DFT results

crystal & space group & system & theory & remark & result \\
\hline
ordered SnZr0.5Ti0.5O3 & Fm-3m, cubic & - & DFT (LDA) & - & directionally averaged hole effective mass (harmonic mean) 0.336 m₀ \\
CdCu2O3 & P3m1, trigonal & - & PET-OMat-S (machine-learned potential) & - & lowest q = 0 optical phonon frequency ν_opt (minus sign if imaginary) 38.59 1/cm \\
K2As4S7 & C2/c, monoclinic & - & PET-OMAD-S (machine-learned potential) & without LO-TO splitting & maximum zone-center phonon frequency (no LO-TO splitting) 380 1/cm \\
ordered Hf0.5Zr0.5SnSe4 & - & ultrathin sheet, -1.2% uniaxial strain in its plane, at right angles to a shortest lattice vector & DFT (PBEsol) & without LO-TO splitting & maximum zone-center phonon frequency (no LO-TO splitting) 242 1/cm \\
Ge3Si3N8 & Imm2 & - & DFT (PBE) & without LO-TO splitting & maximum zone-center phonon frequency (no LO-TO splitting) 881 1/cm \\
ScYAl2O6 & Imm2, orthorhombic & - & DFT (r2SCAN) & - & lowest q = 0 optical phonon frequency ν_opt (minus sign if imaginary) -70.61 1/cm; direction-averaged optical dielectric constant 4.048; n_∞ (orientational average) 2.012 \\
ordered Sr0.5Ca0.5TiO3 & I-42m, tetragonal & - & DFT (PBEsol) & - & mean atomic volume 11.4 A^3/atom \\
SnWO5 & Amm2 & - & DFT (PBEsol) & - & E_f -1.85 eV/atom \\